First-principles data

| formula | space group | functional | formation energy [eV per atom] |
|---|---|---|---|
| ScYGe | I4/mmm | r²SCAN | -0.9 |
| Mo2WTe6 | C2/m | r2SCAN+rVV10 | -0.1 |